Simulation summary

Formula; Symmetry; System; Method; Remark; Defect formation enthalpy ΔH_f [eV]
Pb2FeLiO6; R3; Va_Fe (q = 0) defect, 40-atom host supercell, chemical potentials taken from the elemental phases; r2SCAN+rVV10; doubtful: it includes the strain energy of another functional's geometry; 4.94
MoV2B6; P6/mmm; Va_V (q = 0) defect, 54-atom host supercell, chemical potentials taken from the elemental phases; r2SCAN+SOC; -; 1.59
Hf3Ti5Si8; Pm; neutral Ti vacancy (site 4 of 5), 32-atom cell, from the pure elements; PET-OMat-S (machine-learned potential); -; 3.15
NiCoY2B2N2; P-4m2; Va_Y (q = 0) defect, 32-atom host supercell, chemical potentials taken from the elemental phases; MS0; doubtful: it includes the strain energy of another functional's geometry; 4.51
K2TlSbCl6; R3; neutral Cl interstitial, 30-atom cell, from the pure elements; HSE06; doubtful: it includes the strain energy of another functional's geometry; 0.40
Si7GeSn6; Imm2; Va_Sn (q = 0) defect (site 5 of 6), 28-atom host supercell, chemical potentials taken from the elemental phases; PET-OMAD-S (machine-learned potential); -; 1.21
Ga2InTe3; -; Va_Te (q = 0) defect (site 6 of 6) in a sheet, 36-atom host supercell, chemical potentials taken from the elemental phases; HSE06; doubtful: it includes the strain energy of another functional's geometry; 1.99
Al2GaIn3As6; Cm; Ga_Al (q = 0) defect (site 1 of 2), 36-atom host supercell, chemical potentials taken from the elemental phases; OFR2; doubtful: it includes the strain energy of another functional's geometry; 0.34
K3AlO3; C2/m; neutral K vacancy (site 2 of 3), 28-atom cell, from the pure elements; PBEsol+D3; doubtful: it includes the strain energy of another functional's geometry; 3.70
In4Zn3AgBa2; P-4m2; Ba_In (q = 0) defect (site 2 of 3), 30-atom host supercell, chemical potentials taken from the elemental phases; r2SCAN+D4; doubtful; 1.02
CrPd9Au2; P4/mmm; neutral Au-on-Pd antisite (site 2 of 4), 24-atom cell, from the pure elements; PBEsol; not the ground state; -0.04
Ti3ZnC2; P63/mmc; neutral Zn vacancy, 48-atom cell, from the pure elements; r2SCAN+D3(BJ)-ATM; -; 1.95
Mo12Ir2PtAl; Pmm2; neutral H interstitial, 32-atom cell, from the pure elements; PBEsol; -; 0.23
Mg5CaP4; P-3m1; Va_P (q = 0) defect (next to 7 Mg), 40-atom host supercell, chemical potentials taken from the elemental phases; r2SCAN; -; 3.69
InGa3TeSe3; P1; neutral Se-on-Te antisite (site 1 of 2), 32-atom cell, from the pure elements; optB88-vdW; doubtful: it includes the strain energy of another functional's geometry; -0.65
BaPbOsO6; P312; neutral Xe interstitial, 27-atom cell, from the pure elements; PET-OMat-S (machine-learned potential); -; 2.42
Zn4Mg2S3Se3; Cm; S_Se (q = 0) defect (next to 4 Zn), 48-atom host supercell, chemical potentials taken from the elemental phases; r2SCAN; -; -0.24
La2AsTe; P4/mmm; As_Te (q = 0) defect, 32-atom host supercell, chemical potentials taken from the elemental phases; MACE-MPA-0 (machine-learned potential); -; -0.25
Al12MoW2Ti; Pmm2; Va_Al (q = 0) defect (site 1 of 8), 32-atom host supercell, chemical potentials taken from the elemental phases; r2SCAN-L; doubtful: it includes the strain energy of another functional's geometry; 0.29
CaCuO2; Cmmm; neutral Cu vacancy (10-fold site), 32-atom cell, from the pure elements; PET-OMat-S (machine-learned potential); -; -0.39
ordered PtS0.8Se1.2; P3m1; Li_i (q = 0) defect, 60-atom host supercell, chemical potentials taken from the elemental phases; HSE06+D3(BJ); doubtful: it includes the strain energy of another functional's geometry; -1.22
Mo2Ti3Si3; Amm2; Va_Ti (q = 0) defect (8-fold site), 32-atom host supercell, chemical potentials taken from the elemental phases; r2SCAN; -; 2.54
Ni5PdSe8; I-4m2; Va_Se (q = 0) defect (next to 4 Ni), 28-atom host supercell, chemical potentials taken from the elemental phases; PET-OMat-S (machine-learned potential); -; 1.69
NiCa6As2; P-62m; Va_As (q = 0) defect, 27-atom host supercell, chemical potentials taken from the elemental phases; optB88-vdW; doubtful: it includes the strain energy of another functional's geometry; 3.50